Calculated properties

trigonal Ga5AlAs6 (P3m1), +2.4% (0001) biaxial strain by GFN1-xTB (tight binding) => V/N 24.5 Å^3/atom
TiS2 (P42/nmc), at 4 GPa by SCAN => calculated band gap 0.20 eV; vs measured: TiS2 (C6, P-3m1) at ambient pressure: optical gap 0.7 eV (298 K, Ti1+xS2, x near 0)